DFT results

[MACE-MPA-0 (machine-learned potential)] TaVMo in P4/nmm: bulk elastic modulus = 236 GPa
[PBEsol] RbKZnGe in Amm2: bulk elastic modulus = 17 GPa
[PET-OMat-S (machine-learned potential)] ordered Hf0.5Zr1.5IrGa3 in R3m: bulk elastic modulus = 140 GPa
[r²SCAN] ordered Al0.25Ga0.75P0.5Sb0.5 in Pm: bulk elastic modulus = 68 GPa
[PET-MAD-S 1.6 (machine-learned potential)] LiLuSeS in P1: bulk elastic modulus = 49 GPa
[PET-MAD-S 1.6 (machine-learned potential)] Ti2VSi3 in Amm2: bulk elastic modulus = 143 GPa
[PET-MAD-S 1.6 (machine-learned potential)] MgPt5Ag2 in I4/mmm: bulk elastic modulus = 155 GPa
[PBEsol] Pt2Ga2Al in P-3m1: bulk elastic modulus = 158 GPa
[PBEsol] BaSrScTiO6 in F-43m: bulk elastic modulus = 154 GPa
[MACE-MPA-0 (machine-learned potential)] Ti4Ru2Fe4Ir2ZnGa3 in Fmm2: bulk elastic modulus = 191 GPa
[PBEsol] NiSiO3 in C2/c: bulk elastic modulus = 117 GPa
[MACE-MPA-0 (machine-learned potential)] Co3Pt3Ni in R3m: bulk elastic modulus = 227 GPa
[MACE-MPA-0 (machine-learned potential)] Zr6Ni2LiCu3Al6 in P-6: bulk elastic modulus = 113 GPa
[PET-MAD-S 1.6 (machine-learned potential)] Pb4SSe2Te in C2/m: bulk elastic modulus = 47 GPa
[PBEsol] La3Rh2In3 in P-62m: bulk elastic modulus = 75 GPa
[PBEsol] HfTa2C2 in Immm: bulk elastic modulus = 231 GPa
[MACE-MPA-0 (machine-learned potential)] YCu2O4 in I41/a: bulk elastic modulus = 148 GPa
[PET-OMAD-S+D3(BJ) (machine-learned potential)] CoAsO4 in C2/m: bulk elastic modulus = 76 GPa
[PBEsol] Co4Pt5Zn in P4/mmm: bulk elastic modulus = 240 GPa
[MACE-MPA-0 (machine-learned potential)] Ca3SnPb2Hg3O6Cl6 in Cm: bulk elastic modulus = 39 GPa
[PBEsol] BaSrO2 in P4/mmm: bulk elastic modulus = 84 GPa
[r²SCAN] ZrZnGa2 in P4/mmm: bulk elastic modulus = 114 GPa
[PET-OMat-S (machine-learned potential)] HfZrTi2Pd2 in I4/mmm: bulk elastic modulus = 129 GPa
[MACE-MPA-0 (machine-learned potential)] RhCoNiAl3 in P3m1: bulk elastic modulus = 182 GPa